DFT results

According to dielectric-dependent r2SCAN hybrid on r2SCAN geometries, Sb substituting for Si at the 90° Shockley partial in elemental silicon (Fd-3m, #227) (Burgers vector 1/6⟨112⟩, line along ⟨110⟩, glide plane (111), core structure: glide set, with the single-period reconstruction, one defect per 15.4 Å of line) (remark: the same calculation in r2SCAN missed its lab check) has a binding energy to the dislocation (positive if they attract, charge +1) of 0.29 eV.